compound	symmetry	case	functional	remark	result
Zr3Si3N8	R3	constrained to the Ge3Si3N8 lattice	DFT (PBEsol)	-	mean distance to the closest neighbouring atom 1.852 Å; mean distance between the zirconium site and the 4 closest atoms 2.045 Å
HgPbSe2	P3m1	-	rev-vdW-DF2	-	ΔHf -0.15 eV atom⁻¹
Pt3SSe5	P3m1	ε_biax = +3% in the (0001) plane	PBE+D3(BJ)	-	electronic DOS in a window of about ±0.2 eV centered on the Fermi energy 0.225 states/eV per atom; strain energy Es 19.81 meV/atom; direction-averaged in-plane stress σip (positive for tension) 5.573 GPa
PdLiNaH4	I-4m2	-	PET-OMAD-S (machine-learned potential)	without LO-TO splitting	highest Γ-point phonon frequency 1866 1/cm